Simulation summary

| formula | space group | theory | result |
|---|---|---|---|
| GeNb(201) slab | P2_13 | r²SCAN | workfunction 4.23 eV |
| As3BiO9 | Cc | r²SCAN | B0 24 GPa |